[harmonic transition-state theory on r²SCAN+rVV10//rev-vdW-DF2] CH₂CH(C)C(CCH)CHC* → CH₂CHC(CCH)CHC* + C* on Ru(101̄5) (remark: the same calculation in rev-vdW-DF2 missed its lab check on barriers): decadic logarithm of the forward rate coefficient in s⁻¹ at 200 °C = 6.7, decadic logarithm of the forward rate coefficient in s⁻¹ at 300 °C = 7.9, decadic logarithm of the forward rate coefficient in s⁻¹ at 400 °C = 8.8, log10 of the site-normalized backward rate constant in s⁻¹ at unit coverages, 300 °C = -2.6
[harmonic transition-state theory on rev-vdW-DF2] decomposition of surface-bound MoO(C₂H₅)Cl₃ to surface-bound MoO(C₂H₄)Cl₃ and hydrogen adatom on Mo(110) (remark: this method missed its lab check on barriers; only an estimate, as no saddle converged): decadic logarithm of the forward rate coefficient in s⁻¹ at 200 °C = 13.0, decadic logarithm of the forward rate coefficient in s⁻¹ at 300 °C = 13.1, decadic logarithm of the forward rate coefficient in s⁻¹ at 400 °C = 13.1, log10 of the site-normalized backward rate constant in s⁻¹ at unit coverages, 300 °C = 4.8